DFT results

[LDA] Ca2ZnO3 (Cmc21), P substituting for O (4-fold site), 1 in 24: total spin moment ms of the cell = 1 μB, largest atomic spin magnetic moment = 0.387 μB
[BEEF-vdW] RbGeF2Cl (P21/m, no. 11), O dopant on a Cl site, on 1 of 6 sublattice sites: total spin moment ms of the cell = 1 μB, largest atomic spin magnetic moment = 0.283 μB